trigonal Li3Mg2Pd3Ge3 (#156), wavelength: 532, thickness: 10 | GGA-PBEsol | contrast of the reflectance between polarisations at 532 nm: 8 points
cubic PdBeSi (#216), wavelength: 532, thickness: 10 | GGA-PBEsol | contrast of the reflectance between polarisations at 532 nm: 0 points